Simulation summary

Task: estimate the LAK on r²SCAN geometries result for a Ga atom (bonded to 6 O at 1.92 to 2.26 Å) in amorphous In-Ga-Zn oxide (In:Ga:Zn = 2:3:1) (defect-free, quenched sample 4) (remark: such values missed their lab check; a learned potential made the glass; the sign means little, as η is near 1).
Answer: C_Q (e²qQ/h) of ⁷¹Ga -11.8 MHz